| Formula | Case | Method | Remark | Result |
|---|---|---|---|---|
| Sc in place of one Pd atom in the top plane of the Pd(100) surface | - | rev-vdW-DF2 | - | height of Sc above the clean surface's top atoms 0.05 Å; displacement of Sc from the lattice site 0.05 Å; distance from Sc to the nearest Pd 2.74 Å; Bader charge of Sc 1.50 e; largest displacement of a host atom 0.05 Å |
| Sc in place of one Cu atom 3.5 Å below the Al-terminated θ-CuAl2(001) surface | Sc relaxes off the site | rev-vdW-DF2 | in this small cell a structure with slid planes lies lower | height of Sc above the clean surface's top atoms -3.02 Å; displacement of Sc from the lattice site 0.98 Å; distance from Sc to the nearest Al 2.74 Å; distance from Sc to the nearest Cu 2.75 Å; Bader charge of Sc 1.16 e; largest displacement of a host atom 1.14 Å |